Computed values

When MnNiP2 [Pmn2_1] is calculated with r2SCAN, the volume is 12.2 Å³ per atom.
We ran r2SCAN+rVV10 on AuI7 [P-1] and found that its volume is 40.5 Å³ per atom.